Computed values

- La3Ti2N5I2 (space group I4/mmm): the Bethe-Salpeter equation (on r²SCAN's bands) height of the first bright exciton above the lowest singlet 0.000 meV, separation of the lowest singlet from the first that isn't dark 0.000 meV
- NaPF6 (space group R-3): the Bethe-Salpeter equation (on r²SCAN's bands) height of the first bright exciton above the lowest singlet 878 meV, total oscillator strength of the first bright exciton 0.19 per nm³, best-polarised oscillator strength of the first bright exciton 0.3 per nm³, height of the lowest singlet exciton above the lowest triplet 489.9 meV